Computed values

formula  space group  system  functional  remark  result
bare (001) surface of monoclinic HfO2  -  Si atom (in C3H9Si; bonded to 3 C, and to O of the surface) of reacted SiHMe3 (split into C3H9Si (on Hf and O) and H (on Hf)), θ = 0.95 nm⁻²  PBEsol ΔSCF on r²SCAN+rVV10 geometries  its lab check passed, but had no case like this; the surface is metastable, as it has a lower form; other products may be lower  core-level Si 2p3/2 binding energy (from the vacuum level of the adsorbate-free surface, calibrated to one measured line) 106.50 eV
amorphous Ga-Zn-O with Ga:Zn = 1:2  -  O atom (bonded to 1 Ga and 3 Zn; 3.37 Å from the defect) at an O vacancy holding two H (charge +2; as one H on metal and a hydroxyl; the missing O was bonded to 2 Ga and 1 Zn; nearest metals Ga at 1.9 Å, Ga at 1.9 Å, Ga at 2.9 Å, Zn at 3.0 Å and Zn at 3.3 Å)  HSE06 on r²SCAN geometries  such values missed their lab check; a learned potential made the glass  quadrupole coupling C_Q of ¹⁷O -2.33 MHz
a shorted capacitor of tetragonal (P4mm) PbZr0.5Ti0.5O3 (001) between Au(001) electrodes  -  16 cation planes thick, ending in (Zr,Ti)O2 below and PbO above, ordered alloy, fcc Au strained to fit the film, abrupt single-domain model, polarized away from the top interface, planes counted from the interface that the polarization points away from  r²SCAN+rVV10  not checked against measurements  density of states at the Fermi level in cation plane 13 0.00013 per eV per cation; density of states at the Fermi level in cation plane 14 0.0052 per eV per cation; density of states at the Fermi level in cation plane 15 0.011 per eV per cation; density of states at the Fermi level in cation plane 16 0.12 per eV per cation
NbAl3  #139  Si_{Al}, lowest-energy inequivalent site  RPBE on r²SCAN geometries  not checked against measurements  solution energy (against bulk Si and bulk Al) 0.25 eV
Ge(110), with one H on each top Ge atom  -  etch step (*Ge)(*GeH)Ge(OH)2 + H2O(g) → (*Ge)Ge(OH)3 + *GeH2 (H2O breaking the Ge-Ge chain bond; once the site has reacted with 1 H2O), 1.36 nm² cell  HSE06-D3(BJ)//r²SCAN+rVV10  r2SCAN+rVV10 missed its lab check on barriers  activation barrier (from the adsorbed state) 1.85 eV; transition-state energy (relative to the separated reactants) 1.39 eV; reverse barrier 0.81 eV
transition state of the gas-phase ligand exchange Ir(hfac)(CO)2 + Al(CH3)3 → Ir(CH3)(CO)2 + Al(hfac)(CH3)2  -  singlet path; hfac: hexafluoroacetylacetonate  ωB97X-D3(BJ)  -  Al-O distance (forming bond) 1.98 Å; Al-O Mayer bond order (forming bond) 0.38
gaseous Ti(tBu)(OMe)3  -  name: (tert-butyl)trimethoxotitanium  B2GP-PLYP-D3(BJ)//ωB97X-D3(BJ)  not checked against measurements  vertical ionization energy 7.75 eV; adiabatic ionization energy 6.95 eV; adiabatic electron affinity 0.09 eV; anion vertical detachment energy 0.87 eV
gaseous SiMeCl3  -  name: trichloro(methyl)silane  binary-encounter-Bethe (BEB) theory on G0W0 levels//ωB97X-D3(BJ)  not checked against measurements  electron energy at the peak of the ionization cross section 69 eV
α-Al2O3  R-3c  F on O's site next to N on O's site, charge +1, spin 1/2, about C1 symmetry, nucleus: Al with 5 O at 1.82 to 2.03 Å and 1 N at 2.10 Å, 2.1 Å from the atom with the most spin  HSE06  the isotropic part lacks core polarization  isotropic ²⁷Al hyperfine coupling a 7.70 MHz; axial ²⁷Al hyperfine coupling b (A∥ = a + 2b) 4.45 MHz
GaN  -  Be_{Ga}–Fe_{Ga} center, charge -1, spin 5/2, about C1 symmetry, nucleus: Ga with 4 N at 1.94 to 1.96 Å, 3.21 Å from the atom with the most spin, mean of 2 alike  r²SCAN on HSE06 geometries  the isotropic part lacks core polarization; in a test radical the isotropic part was over 25% off the all-electron value  isotropic ⁶⁹Ga hyperfine coupling a 7.09 MHz; axial ⁶⁹Ga hyperfine coupling b (A∥ = a + 2b) 0.91 MHz
amorphous InGaZnO4 surface with 6.9 OH groups per nm²  -  band of the antisymmetric Si-O stretch of O bonded to Ga and Si (mixed with the Ga-O stretch of O bonded to Ga and Si; one mode per cell) at the reacting site after the step O-H* + O-SiH3* → (O)2SiH2* + H2 (earlier: SiH3(NiPr2) binds at O-H and loses NiPr2 as HNiPr2), cell area 1.2 nm²  PBEsol  not checked against measurements; one small patch, and a learned potential made the glass; the product may have lower forms  infrared intensity (per cell, field normal to the surface) 0.9 km/mol
gas-phase dissociative ionization e⁻ + Se(tBu)2 → Se(tBu)⁺ + tBu + 2 e⁻  -  -  PBE0-D3(BJ)//ωB97X-D3(BJ)  not checked against measurements  thermochemical threshold energy at 0 K 10.55 eV